An O atom (bonded to 4 In at 2.05 to 2.53 Å) in amorphous InGaZnO_x (In/Ga/Zn molar ratio 3/1/1) (quenched, defect-free, sample ID 7) was studied in r2SCAN with semicore states (remark: such values missed their lab check; a learned potential made the glass), where its C_Q(¹⁷O) equals -2.39 MHz.
Within HSE06 on r2SCAN geometries, an O atom (bonded to 3 Ga; 3.04 Å from the defect) at an O vacancy (charge 0; the missing O was bonded to 3 Ga; nearest metals Ga at 1.4 Å, Ga at 1.5 Å, Ga at 2.3 Å, Ga at 3.3 Å and Ga at 3.3 Å) in amorphous-phase Ga2O3 (remark: such values missed their lab check; a learned potential made the glass) is found to have a C_Q(¹⁷O) of 5.80 MHz.
Within LAK on r2SCAN geometries, an O atom (bonded to 2 In and 1 Zn at 1.91 to 2.05 Å) in amorphous InGaZnO_x (In/Ga/Zn molar ratio 1/1/2) (quenched, defect-free, sample ID 8) (remark: such values missed their lab check; a learned potential made the glass) is found to have a C_Q(¹⁷O) of 5.09 MHz.
Within HSE06 on r2SCAN geometries, an O atom (bonded to 1 In and 3 Zn; 2.91 Å from the defect) at an O vacancy with one H 2.7 Å away (charge -1; as H on metal; the missing O was bonded to 4 Zn; the metals nearest to the vacant site are Zn at 1.6 Å, Zn at 1.7 Å, Zn at 1.7 Å, Zn at 2.8 Å and Zn at 3.1 Å) in amorphous oxide of In and Zn in the atomic ratio 1:5 (remark: such values missed their lab check; a learned potential made the glass; metals trap two of the electrons, and in HSE06 such forms are almost never as stable as charge +1) is found to have a C_Q(¹⁷O) of 5.53 MHz.